At the rev-vdW-DF2 level, SrHgSn (space group P63mc) (+2% uniaxial strain along [0001]) shows a density of states within about 0.2 eV of the Fermi level of 0.198 states/eV per atom.
At the vdW-DF3-opt1 level, Ag5In (space group P-62m) shows a density of states within about 0.2 eV of the Fermi level of 0.280 states/eV per atom.
At the HSE06 level, NbSn (space group P213) shows a density of states within about 0.2 eV of the Fermi level of 0.344 states/eV per atom.
At the r²SCAN level, SrTl (space group Pm-3m) shows a density of states within about 0.2 eV of the Fermi level of 0.525 states/eV per atom and a mean Fermi velocity of 8.717 10⁵ m/s.